DFT results

| Formula | Space group | Case | Functional | Remark | Migration energy Em [eV] |
|---|---|---|---|---|---|
| Ta | Im-3m, no. 229 | impurity-diffusion jump of one tungsten atom into a neighboring tantalum vacancy, d = 2.86 Å, Δ(x, y, z) = (0.5, 0.5, 0.5) in fractional coordinates | RPBE | not checked against measurements | 0.98 |
| Cu | Fm-3m | jump of one solute Ru atom into a neighboring Cu vacancy, 2.53 Å jump with fractional vector 0, 0.5, 0.5 | DFT-PBEsol | not checked against measurements; not relaxed in its magnetic state | 1.10 |